Calculated properties

TiMoRu2 (space group No. 123) was studied in AM05, where its average volume per atom equals 14.2 Å^3/atom.
Within DFT (PBE), In4AlN2Sb3 (space group R3m) is found to have a density ρ of 5.563 g/cc, an average nearest-neighbor distance of 2.419 Å, a unit cell dimension a of 4.130 Å, a cell parameter along the c axis of 53.33 Å and an average distance from the N site to its 4 nearest neighbors of 2.367 Å.
Ge3Si (space group No. 166) (+1.5% [11-20]/[1-100] shear strain) was studied in Tersoff (force field), where its energy relative to the unstrained structure equals 0.929 meV atom⁻¹ and its shear stress τ equals 0.903 GPa.
Within DFT (PBE), wurtzite magnesia (space group No. 186) (biaxially strained by +1.5% in the (0001) plane) is found to have a static relative permittivity of 6.4. In the lab, unstrained MgO (NaCl type, Fm-3m) shows a static permittivity of 10 (at 1 MHz).
Within rev-vdW-DF2, NbAl (space group No. 65) is found to have an average DOS within approximately ±0.2 eV of the Fermi level of 0.465 states/eV per atom.
Pb3Zr2TiO9 (space group Amm2) (-0.5% biaxial strain in the (001) plane) was studied in DFT (PBE), where its average volume per atom equals 14.2 Å^3/atom.
SiC (silicon carbide) (space group No. 194) was studied in DFT (PBE), where its enthalpy of formation equals 0.51 eV/atom. In experiments on SiC (phase not stated), the formation enthalpy is -65.3 kJ/mol, or -0.338 eV/atom (298 K).
A sheet of GaTe (gallium(II) telluride) was studied in DFT (PBE), where its average nearest-neighbor distance equals 2.587 Å, its distance between the outermost atomic planes equals 5.023 Å, its unit cell dimension a equals 4.130 Å and its average distance from the Te site to its 3 nearest neighbors equals 2.705 Å.
InCrO3 (space group No. 33) (antiferromagnetic order between adjacent (001) planes) was studied in TPSS, where its computed electronic band gap equals 0.79 eV.
MoVS4 (space group No. 187) (biaxially strained by -2.4% in the (0001) plane) was studied in PBE+D3(BJ), where its average DOS within approximately ±0.2 eV of the Fermi level equals 0.356 states/eV per atom, its DOS spin polarization near EF equals -20.06 %, its maximum local spin moment equals 0.487 Bohr magnetons, its energy relative to the unstrained structure equals 16.07 meV atom⁻¹ and its ⟨σ∥⟩ (tension positive) equals -6.521 GPa.
HfZrS3Se (space group P3m1) (+2% uniaxial strain along [0001], other dimensions held) was studied in PBE+D3(BJ) (remark: without LO-TO splitting), where its highest-frequency Γ mode without LO–TO splitting equals 330 cm^-1.
LiMnVO5 (space group Pmn21) was studied in PBE+U, where its net spin moment equals 0.38 μ_B/atom.